First-principles data

When a (110) slab of InN (F-43m) (5.3 Å thick) is calculated with PBE (remark: doubtful: it includes the strain energy of another functional's geometry), the surface energy per unit area is 1.34 J/m^2. When a (100) slab of BVS4 (I-4) (5.0 Å thick) is calculated with PBEsol, the surface energy per unit area is -0.03 J/m^2. We ran PBEsol on the (110) surface of YInN2 (P4/mmm) (9.5 Å film) and found that its surface energy per unit area is 0.93 J/m^2. We ran MACE-MPA-0 (machine-learned potential) on a (100) slab of tetragonal HfO2 (14.4 Å thick) and found that its surface energy per unit area is 1.00 J/m^2. When a (010) slab of GaAlSc4N6 (C2/m) (13.8 Å thick) is calculated with r2SCAN+D3(BJ), the surface energy per unit area is 3.18 J/m^2. We ran PET-OMAD-S (machine-learned potential) on a (100) slab of WTiO5 (Pmn21) (9.5 Å thick) and found that its surface energy per unit area is 0.78 J/m^2. We ran PBEsol on a (100) slab of NiCoHfSi2 (I-4m2) (7.4 Å thick) and found that its surface energy per unit area is 2.59 J/m^2. We ran revPBE on a (11-20) slab of Al2AsBi (R3m) (8.4 Å thick) (remark: doubtful: it includes the strain energy of another functional's geometry) and found that its surface energy per unit area is 0.30 J/m^2.